r2SCAN ΔSCF on r2SCAN+rVV10 geometries gives a C atom (bonded to 3 H and C; one of 2 alike) of intact adsorbed AlMe2(OiPr) on (0001) surface of β-Si₃N₄ with OH and NH coverages of 6.0 and 6.0 nm⁻² (surface coverage 0.67 nm⁻²) (remark: its lab check passed, but had no case like this; the surface is metastable, as it has a lower form) a C 1s binding energy (referenced to the vacuum level of the adsorbate-free surface, calibrated to one measured line) of 289.97 eV.
PBEsol gives a single Co adatom on two layers of pseudomorphic Ir on Ru(0001) (remark: not checked against measurements; the added element's arrangement is assumed) an adatom migration barrier for hopping in the most favourable direction of 0.312 eV.
PBE0-D3(BJ)//ωB97X-D3(BJ) predicts that the gas-phase abstraction Ru(cymene)(tmm) + F → Ru(cyclo[C(C(CH3)2)CHCHC(CH3)CHCH])(tmm) + HF (cymene: p-cymene, tmm: trimethylenemethane) (remark: the same calculation in ωB97M-V missed its lab check on activation energies) has a ΔH‡(298 K) relative to separated reactants on the doublet surface of -155.8 kJ/mol.
RPBE on r2SCAN geometries gives Be_i in amorphous Ru₅₀Ta₅₀ (relaxed from the largest voids, site-averaged) (remark: not checked against measurements; a learned potential made the glass) a solution energy referenced to bulk Be of -0.53 eV and a dissolution energy at the saddle point of the lowest-barrier hop, relative to bulk Be of 0.64 eV.
ωB97X-D3(BJ) gives the SnCl₂ + SiCl₃ → SnCl + SiCl₄ TS (abstraction, gas phase) (on the S = 1/2 spin surface) an imaginary frequency magnitude of 28 1/cm, a length of the additional Sn-Si bond between the two reactants of 2.75 angstrom, a Sn-Si MBO (additional reactant–reactant bond) of 0.52, a sum of Hirshfeld atomic charges Σq over the fragment from reactant 1 of 0.04 e and a total spin population on the atoms of the first reactant of 0.59.
HSE06 on r2SCAN geometries predicts that an O atom (bonded to 1 In and 2 Ga; 3.98 Å from the defect) at an O vacancy holding two H (charge +2; as one H on metal and a hydroxyl; the missing O was bonded to 3 In and 1 Ga; nearest metals In at 2.0 Å, In at 2.2 Å, Ga at 2.4 Å, In at 2.8 Å and In at 3.8 Å) in In-Ga-O in the amorphous phase (In:Ga at. ratio 1:1) (remark: such values missed their lab check; a learned potential made the glass) has a ¹⁷O quadrupole coupling C_Q (eQV_zz/h) of 6.02 MHz.
PBEsol ΔSCF on r2SCAN geometries predicts that F on C's site next to Ga on Si's site in 4H-SiC (P63mc) (4H polytype, charge +2, on the Si site with 4 C at 1.89 to 1.90 Å and the C site with 4 Si at 1.89 Å, atom: Ga with 3 C at 1.93 to 1.94 Å and 1 F at 2.36 Å, part of the defect) (remark: such values missed their lab check, which had only other elements) has a Ga 2p core-level binding energy shift relative to substitutional Ga on the Si site in charge state -1 of 2.06 eV.
ωB97X-D3(BJ) predicts that gaseous Ir(CH2CHCHCH2)(HCOO) has a magnitude of the dipole moment of 1.37 D.
HSE06 on r2SCAN geometries gives a metal with a share of the trapped electrons at an O vacancy (charge 0) in amorphous 2:1:2 indium-gallium-zinc oxide (remark: such values missed their lab check; a learned potential made the glass; some sites may ionize in a larger cell; some sites include a lasting rearrangement of the glass) a magnitude of the ⁶⁷Zn quadrupole coupling constant C_Q, averaged over 12 sites where the metal is Zn of 26.5 MHz, a 12-site minimum of the magnitude of C_Q = eQV_zz/h for Zn-67 where the atom in question is Zn of 11.6 MHz, a greatest magnitude of C_Q = e²qQ/h for ⁶⁷Zn among 12 sites where the species is Zn of 49.7 MHz, a variability (1 SD) in the magnitude of the ⁶⁷Zn QCC (C_Q) across 12 Zn-occupied sites of 12.0 MHz, a site-averaged magnitude of the ⁷¹Ga NMR quadrupolar coupling C_Q (16 such Ga sites) of 19.6 MHz and a lowest gallium-71 quadrupolar coupling magnitude C_Q across 16 sites where the atom is gallium of 10.8 MHz.
r²SCAN predicts that the 11 O atoms (those within 4 Å of the defect) at interstitial H (charge -1; as H on metal; nearest metals Ga at 1.7 Å, In at 1.9 Å, Ga at 2.8 Å, Ga at 3.0 Å and Ga at 3.0 Å) in amorphous In-Ga-Zn oxide (In:Ga:Zn = 2:3:1) (remark: not checked against measurements; a learned potential made the glass; usually not the lowest form at this charge; without the cell's charged background, about 0.2 eV higher per unit of positive charge) has an average initial-state O 1s BE shift vs. the same atoms in the defect-free cell of -0.02 eV.
r²SCAN gives InGaZnO4 (R3m) with Re on 11.1% of the Zn sites (1.4×10²¹ cm⁻³) (crystal with Ga and Zn in separate layers, periodic array of neutral dopants, at the undoped r2SCAN lattice, site symmetry 1, no spin-orbit coupling) (remark: the same calculation in HSE06 missed its lab check; another form is close in energy, and other methods may prefer it) a Fermi level relative to the valence band maximum of 3.199 eV, an optical band gap widening of 1.447 eV, an electron optical effective mass of 0.499 mₑ and a ħω_p of 1.94 eV.
r²SCAN predicts that a Zn atom (bonded to 4 O; 2.36 Å from the defect) at an O vacancy holding one H (charge -1; as H on metal; the missing O was bonded to 2 In and 2 Zn; nearest metals Zn at 1.9 Å, In at 2.1 Å, Zn at 2.4 Å, In at 2.5 Å and Zn at 2.9 Å) in amorphous In-Zn oxide (In:Zn = 1:2) (remark: such values missed their lab check; a learned potential made the glass; it may ionize in a larger cell; metals trap two of the electrons, and in HSE06 such forms are almost never as stable as charge +1; includes a lasting rearrangement of the glass) has a ⁶⁷Zn quadrupole coupling C_Q (eQV_zz/h) of 39.8 MHz and an electric field gradient asymmetry parameter of 0.07.
LDA on r2SCAN+rVV10 geometries predicts that a free-standing (101) slab of tetragonal (P42/nmc) ZrO₂ with 6 cation layers (indexed on a 3.6 × 3.6 × 5.2 Å cell, with 2 H2O taken up on each face, doped with 2 Y for Zr and 1 O vacancy per 45 Å² cell, dopants in the second cation layer) (remark: the same calculation in r2SCAN+rVV10 missed its lab check; includes a lasting rearrangement of the host) has an E_seg (vs. film center, negative = favorable) of -0.307 eV per Y.
a mean-field microkinetic model on r2SCAN+rVV10//rev-vdW-DF2 (worse than guessing on published processes) gives thermal ALD of Ir on Ir(211) using Ir(hfac)(CO)₂ followed by O₂ (doses: 10 Pa for 2 s then 100 Pa for 10 s, with 5 s purges, hfac: hexafluoroacetylacetonate) (remark: this model missed its lab check; every site acts as a step edge in the model; the precursor already loosens a ligand as it lands; the model has no sink for the precursor's carbon, so any that stays limits growth; no sign that the precursor is stable; crowding rests on a rough rule) a T_max of the ALD window (temperature scan from 50 to 400 °C) of 400 °C.
PBE0-D3(BJ)/SMD//B3LYP-D4 predicts that Zr–N bond breaking by HF₂⁻(aq) in the Zr(OH)₃-NHZr(OH)₃ cluster model of an oxidized Zr nitride surface (pathway with the entering group first bound to the metal, at 1 M etchant with 3 more explicit waters) (remark: this method missed its lab check; includes the metal's uptake of water; the metal may hold too few waters; forms with a further bridge, which can be much lower, were left out) has a Gibbs free energy of the product complex relative to the separated reactants at 25 °C of -239.6 kJ/mol.
r2SCAN + T-matrix and Boltzmann transport gives an Ir substitutional on In (Ir_In) in IGZO (R3m) (ordered structure, neutral charge state, defect concentration 1×10²⁰ cm⁻³) (remark: this method missed its lab check; the real, disordered material conducts heat much less well) an average inverse relaxation time for phonon-defect scattering at 0.5 THz (mass term only) of 0.0075 ns⁻¹, an average inverse relaxation time for phonon-defect scattering at 1 THz (mass term only) of 0.13 ns⁻¹, an average inverse relaxation time for phonon-defect scattering at 1.5 THz (mass term only) of 0.91 ns⁻¹, an average inverse relaxation time for phonon-defect scattering at 2 THz (mass term only) of 8.7 ns⁻¹, an average inverse relaxation time for phonon-defect scattering at 3 THz (mass term only) of 17 ns⁻¹ and an average inverse relaxation time for phonon-defect scattering at 4 THz (mass term only) of 31 ns⁻¹.